compound  symmetry  case  measured  theory  result
V8GaC4  C2/m  -  -  r2SCAN meta-GGA  net magnetic moment μ 0.00 μ_B/atom
CrMo2V  F-43m  -  -  r2SCAN meta-GGA  atomic volume 14.2 Å³/atom
Zn2PtSc  P4/mmm  -  -  r2SCAN meta-GGA  ρ 9.62 g/cm3; crystal binding energy relative to isolated atoms 3.80 eV/atom; DOS(E_F) 0.482 per eV per atom
hexagonal perovskite MgCsCl3  -  -  density 3.07 g/cm³ (hexagonal, CsNiCl3 type, single crystal, directly measured density)  r2SCAN meta-GGA  ρ 3.07 g/cm3; energy above the lowest-energy combination of other phases -31 meV/atom; crystal binding energy relative to isolated atoms 3.54 eV/atom
Sn3Ga2Sr  Pmn21  -  -  r2SCAN meta-GGA  atomic volume 27.8 Å³/atom
AuCu2Ti (010)  Pmmn  -  -  r2SCAN meta-GGA  surface energy σ 1.72 J/m²
Ti4Fe3Zn5  P-6m2  -  -  DFT (PBEsol)  E_form -0.24 eV/atom
La2Si2Sb  R-3m  -  -  r2SCAN meta-GGA  net magnetic moment μ 0.00 μ_B/atom
Fe4Rh3Pd  P4/mmm  (110) surface  -  r2SCAN meta-GGA  surface energy σ 1.88 J/m²
Cu4Bi2O  C2/m  -  -  r²SCAN+rVV10  ρ 10.07 g/cm3; energy above the lowest-energy combination of other phases 204 meV/atom; crystal binding energy relative to isolated atoms 3.61 eV/atom; DOS(E_F) 0.26 per eV per atom
InC  Pma2  -  -  r²SCAN+rVV10  net magnetic moment μ 0.00 μ_B/atom
Ba2Sr6Ti5Re3O24  C2/m  -  -  r²SCAN+U  maximum local magnetic moment 1.09 μ_B; net magnetization 0.00 T; energy of the lowest non-ferromagnetic order relative to the ferromagnetic state -105 meV per magnetic atom